Calculated properties

When the reaction CH3CH(CH3)OH* → CH3CH(CH2)OH* + H* on Ir(111) precovered with 7.8 CO per nm² (1.03 nm² cell) is calculated with harmonic transition-state theory on optB88-vdW//rev-vdW-DF2 (remark: the same calculation in rev-vdW-DF2 missed its lab check on clean surfaces' barriers; the layer rearranges into a higher form than its reference, and a lower one may exist; may be too fast, as any rise to the separated fragments isn't counted), the log10 kf(200 °C) in s⁻¹ is 0.9, the log10 kf(300 °C) in s⁻¹ is 2.9, the log10 kf(400 °C) in s⁻¹ is 4.3 and the base-10 logarithm of the reaction probability per incident gas molecule at 300 °C, if not blocked by the layer is -9.7.